## bare TiN(100) slab, reaction WCl5 → WCl4* + Cl* at a full inhibitor layer of aniline (bound by aniline → C6H6N* + ½ H2; 4.5 per nm²), 1.78 nm² surface unit cell, gas-phase pressure of 10 Pa
transition-state theory on optB88-vdW//r2SCAN+rVV10 results
remark: not checked against measurements; from a constrained structure, not a true saddle; its electronic state is in doubt; the adsorbed precursor is ionized, so this holds only at about one per cell; the top may be a constrained point on the way into the layer; with estimated vibrations
Arrhenius activation energy E_a with the adsorbed state as initial state, T = 400 °C: 1.52 eV
log10(r_fwd / s⁻¹) per site at 400 °C, reverse reaction neglected: -6.7

## amorphous HfO₂ with 6.7×10¹⁴ OH/cm², reaction O-H* + HfCl4 → O-HfCl3* + HCl at a full inhibitor layer of 1,2-ethanedithiol (bound by ethanedithiol + OH* → C2H5S2* + H2O; 3.3 per nm²), less one molecule per cell,, 1.19 nm² surface unit cell, gas-phase pressure of 10 Pa
transition-state theory on HSE06-D3(BJ)//r2SCAN+rVV10 results
remark: not checked against measurements; an unconfirmed saddle; one patch of a glass that a learned potential made; with estimated vibrations
Arrhenius activation energy E_a with the adsorbed state as initial state, T = 250 °C: 1.00 eV
lg(k/s⁻¹) for the reaction starting from the adsorbed state, 250 °C: 3.5
log10 of the reactive sticking coefficient at 250 °C: -0.1

## clean Ru(0001), reaction NiCp2 → C10H9Ni* + H* (by C-H scission; NiCp2 = bis(cyclopentadienyl)nickel) at a full inhibitor layer of (dimethylamino)trimethylsilane (bound by SiMe3(NMe2) → SiC5H14N* + ½ H2; 1.9 per nm²), 1.57 nm² surface unit cell, gas-phase pressure of 10 Pa
transition-state theory on r2SCAN+rVV10 results
remark: not checked against measurements; from a constrained structure, not a true saddle; the inhibitors move aside, over an unknown barrier; the top may be a constrained point on the way into the layer; with estimated vibrations
Arrhenius activation energy E_a with the adsorbed state as initial state, T = 250 °C: 0.77 eV
log10 of the forward prefactor in s⁻¹ at 250 °C, with the adsorbed state as the initial state: 12.1
lg(k/s⁻¹) for the reaction starting from the adsorbed state, 250 °C: 4.7
base-10 logarithm of the reverse rate coefficient in s⁻¹ at 250 °C: 0.8
log10 of the reactive sticking coefficient at 250 °C: -8.1

## clean W(110), reaction Hf(MeCp)2Me2 → C14H19Hf* + H* (by C-H scission; Hf(MeCp)2Me2 = dimethylbis(methylcyclopentadienyl)hafnium) at a full inhibitor layer of bis(dimethylamino)dimethylsilane (bound by SiMe2(NMe2)2 → SiC4H12N* + C2H6N*; 1.3 per nm²), 1.48 nm² surface unit cell, gas-phase pressure of 10 Pa
transition-state theory on r2SCAN+rVV10 results
remark: not checked against measurements; the inhibitors move aside, over an unknown barrier; with estimated vibrations
Arrhenius activation energy E_a with the adsorbed state as initial state, T = 250 °C: 1.16 eV
log10 of the forward prefactor in s⁻¹ at 250 °C, with the adsorbed state as the initial state: 11.3
lg(k/s⁻¹) for the reaction starting from the adsorbed state, 250 °C: 0.1
base-10 logarithm of the reverse rate coefficient in s⁻¹ at 250 °C: 4.5
log10 of the reactive sticking coefficient at 250 °C: -12.6

## methylated a-SiO₂ representing SiOCH, with surface densities of 2.8 nm⁻² for Si-CH₃ and 1.4 nm⁻² for OH, reaction O-H* + Ru(tmm)(CO)3 → O-Ru(CO)3(tmm·H)* (Ru(tmm)(CO)3 = tricarbonyl(trimethylenemethane)ruthenium) at a full inhibitor layer of (3-aminopropyl)triethoxysilane (bound by APTES + H* → SiC7H18NO2* + C2H6O; 0.7 per nm²), 1.45 nm² surface unit cell, gas-phase pressure of 10 Pa
transition-state theory on rev-vdW-DF2//r2SCAN+rVV10 results
remark: not checked against measurements; one patch of a glass that a learned potential made; the slab may have a lower form; with estimated vibrations
Arrhenius activation energy E_a with the adsorbed state as initial state, T = 250 °C: 1.59 eV
lg(k/s⁻¹) for the reaction starting from the adsorbed state, 250 °C: -2.2
base-10 logarithm of the reverse rate coefficient in s⁻¹ at 250 °C: 4.5
log10(r_fwd / s⁻¹) per site at 250 °C, reverse reaction neglected: -10.9

## clean Cu(111), reaction Ru(acac)2(CO)2 → Ru(acac)(CO)2* + acac* (Ru(acac)2(CO)2 = bis(acetylacetonato)dicarbonylruthenium) at a full inhibitor layer of butanethiol (bound by BuSH → C4H9S* + ½ H2; 6.1 per nm²), 1.48 nm² surface unit cell, gas-phase pressure of 10 Pa
transition-state theory on rev-vdW-DF2//r2SCAN+rVV10 results
remark: not checked against measurements; a surface atom is drawn up, over an unknown barrier; from a constrained structure, not a true saddle; its electronic state is in doubt; with estimated vibrations
Arrhenius activation energy E_a with the adsorbed state as initial state, T = 250 °C: 2.75 eV
lg(k/s⁻¹) for the reaction starting from the adsorbed state, 250 °C: -13.7
log10 of the reactive sticking coefficient at 250 °C: -30.0

## adsorbate-free amorphous Al₂O₃, reaction Ru(tmm)(CO)3 → Ru(tmm)(CO)2* + CO (Ru(tmm)(CO)3 = tricarbonyl(trimethylenemethane)ruthenium), 1.11 nm² surface unit cell, gas-phase pressure of 10 Pa
transition-state theory on r2SCAN+rVV10 results
remark: this method missed its lab check on sticking probabilities; one patch of a glass that a learned potential made; the adsorbed molecule has a nearly broken bond
Arrhenius activation energy E_a with the adsorbed state as initial state, T = 250 °C: 1.40 eV
log10 of the forward prefactor in s⁻¹ at 250 °C, with the adsorbed state as the initial state: 14.7
lg(k/s⁻¹) for the reaction starting from the adsorbed state, 250 °C: 1.3

## clean Mo(110), reaction [C4H11O3Si]H* + MoO2Cl2 → [C4H11O3Si]MoO2Cl* + HCl at a full inhibitor layer of butyltrihydroxysilane (bound by Si(nBu)(OH)3 → SiC4H11O3* + ½ H2; 5.2 per nm²), 1.54 nm² surface unit cell, gas-phase pressure of 10 Pa
transition-state theory on optB88-vdW//r2SCAN+rVV10 results
remark: not checked against measurements; from a constrained structure, not a true saddle; the adsorbed precursor is ionized, so this holds only at about one per cell; the reference layer relaxed to a lower form; the top may be a constrained point on the way into the layer; with estimated vibrations
Arrhenius activation energy E_a with the adsorbed state as initial state, T = 400 °C: 1.51 eV
lg(k/s⁻¹) for the reaction starting from the adsorbed state, 400 °C: 0.5